First-principles data

HSE predicts that Sr3Ir4Sn4 in #217 (after r2SCAN structural relaxation) has a specific Sharvin conductance, (001) plane of 0.257 ×10¹⁵ S/m², a specific Sharvin conductance, (110) plane of 0.255 ×10¹⁵ S/m² and a specific Sharvin conductance, (111) plane of 0.246 ×10¹⁵ S/m². GGA-PBEsol gives La2Zn5Pb in #63 (after r2SCAN structural relaxation, unit cell with a < c < b) a specific Sharvin conductance, (111) plane of 0.331 ×10¹⁵ S/m². GGA-PBEsol predicts that ThCr2Si2-type YIr2Si2 (remark: not checked against measurements) has a specific Sharvin conductance, (001) plane of 0.573 ×10¹⁵ S/m², a specific Sharvin conductance, (100) plane of 0.409 ×10¹⁵ S/m², a specific Sharvin conductance, (110) plane of 0.393 ×10¹⁵ S/m², a specific Sharvin conductance, (101) plane of 0.438 ×10¹⁵ S/m², a specific Sharvin conductance, (111) plane of 0.420 ×10¹⁵ S/m² and a direction-averaged specific Sharvin conductance of 0.468 ×10¹⁵ S/m². r²SCAN gives MoSn2 in P6222 (r2SCAN structure) a specific Sharvin conductance, (0001) plane of 0.132 ×10¹⁵ S/m², a specific Sharvin conductance, (10-10) plane of 0.285 ×10¹⁵ S/m², a specific Sharvin conductance, (11-20) plane of 0.286 ×10¹⁵ S/m² and a specific Sharvin conductance, (10-11) plane of 0.277 ×10¹⁵ S/m². LAK gives ScCd7 in #63 (after r2SCAN structural relaxation, unit cell with a < c < b) a specific Sharvin conductance, (001) plane of 0.415 ×10¹⁵ S/m², a specific Sharvin conductance, (100) plane of 0.399 ×10¹⁵ S/m², a specific Sharvin conductance, (010) plane of 0.418 ×10¹⁵ S/m², a specific Sharvin conductance, (110) plane of 0.413 ×10¹⁵ S/m², a specific Sharvin conductance, (101) plane of 0.408 ×10¹⁵ S/m² and a specific Sharvin conductance, (011) plane of 0.437 ×10¹⁵ S/m². r²SCAN gives BaPdSi3 in #107 (after r2SCAN structural relaxation) a specific Sharvin conductance, (001) plane of 0.342 ×10¹⁵ S/m², a specific Sharvin conductance, (100) plane of 0.535 ×10¹⁵ S/m², a specific Sharvin conductance, (110) plane of 0.542 ×10¹⁵ S/m², a specific Sharvin conductance, (101) plane of 0.517 ×10¹⁵ S/m² and a specific Sharvin conductance, (111) plane of 0.531 ×10¹⁵ S/m². GGA-PBEsol predicts that Nb5Sb4 in #87 (after r2SCAN structural relaxation) has a specific Sharvin conductance, (001) plane of 0.348 ×10¹⁵ S/m², a specific Sharvin conductance, (100) plane of 0.297 ×10¹⁵ S/m², a specific Sharvin conductance, (110) plane of 0.269 ×10¹⁵ S/m², a specific Sharvin conductance, (101) plane of 0.343 ×10¹⁵ S/m² and a specific Sharvin conductance, (111) plane of 0.339 ×10¹⁵ S/m². LAK predicts that Y3Ni6Al2 in Im-3m (r2SCAN structure) has a specific Sharvin conductance, (001) plane of 0.266 ×10¹⁵ S/m², a specific Sharvin conductance, (110) plane of 0.270 ×10¹⁵ S/m² and a specific Sharvin conductance, (111) plane of 0.271 ×10¹⁵ S/m². RPBE gives Hf2Pd2In in #127 (remark: not checked against measurements; the lattice has imaginary phonons at 295 K in one or more functionals) a specific Sharvin conductance, (001) plane of 0.677 ×10¹⁵ S/m², a specific Sharvin conductance, (100) plane of 0.284 ×10¹⁵ S/m², a specific Sharvin conductance, (110) plane of 0.263 ×10¹⁵ S/m², a specific Sharvin conductance, (101) plane of 0.630 ×10¹⁵ S/m², a specific Sharvin conductance, (111) plane of 0.595 ×10¹⁵ S/m² and a direction-averaged specific Sharvin conductance of 0.443 ×10¹⁵ S/m². r²SCAN predicts that Pt5CdP in P4/mmm (r2SCAN structure) has a specific Sharvin conductance, (001) plane of 0.454 ×10¹⁵ S/m², a specific Sharvin conductance, (100) plane of 0.471 ×10¹⁵ S/m², a specific Sharvin conductance, (110) plane of 0.470 ×10¹⁵ S/m², a specific Sharvin conductance, (101) plane of 0.483 ×10¹⁵ S/m² and a specific Sharvin conductance, (111) plane of 0.484 ×10¹⁵ S/m². HSE predicts that ScAg4 in #87 (after r2SCAN structural relaxation) has a specific Sharvin conductance, (001) plane of 0.449 ×10¹⁵ S/m², a specific Sharvin conductance, (100) plane of 0.441 ×10¹⁵ S/m², a specific Sharvin conductance, (110) plane of 0.468 ×10¹⁵ S/m², a specific Sharvin conductance, (101) plane of 0.480 ×10¹⁵ S/m² and a specific Sharvin conductance, (111) plane of 0.495 ×10¹⁵ S/m². LAK gives V3B4 in #71 (remark: not checked against measurements) a specific Sharvin conductance, (111) plane of 0.798 ×10¹⁵ S/m² and a direction-averaged specific Sharvin conductance of 0.795 ×10¹⁵ S/m². LAK gives Na3Pt4Ge4 in #217 (after r2SCAN structural relaxation) a specific Sharvin conductance, (001) plane of 0.298 ×10¹⁵ S/m², a specific Sharvin conductance, (110) plane of 0.296 ×10¹⁵ S/m² and a specific Sharvin conductance, (111) plane of 0.307 ×10¹⁵ S/m². HSE predicts that Heusler Ni2VAl (remark: not checked against measurements; the lattice has imaginary phonons at 295 K in one or more functionals; this method has a lower state, which isn't used) has a specific Sharvin conductance, (001) plane of 0.604 ×10¹⁵ S/m², a specific Sharvin conductance, (110) plane of 0.643 ×10¹⁵ S/m², a specific Sharvin conductance, (111) plane of 0.673 ×10¹⁵ S/m² and a direction-averaged specific Sharvin conductance of 0.646 ×10¹⁵ S/m². RPBE predicts that β′-AgZn in #221 (remark: not checked against measurements) has a specific Sharvin conductance, (001) plane of 0.886 ×10¹⁵ S/m², a specific Sharvin conductance, (110) plane of 0.863 ×10¹⁵ S/m², a specific Sharvin conductance, (111) plane of 0.914 ×10¹⁵ S/m² and a direction-averaged specific Sharvin conductance of 0.884 ×10¹⁵ S/m². r²SCAN gives TaNiB2 in #62 (relaxed using the r2SCAN functional, b the shortest axis and c the longest) a specific Sharvin conductance, (111) plane of 0.345 ×10¹⁵ S/m².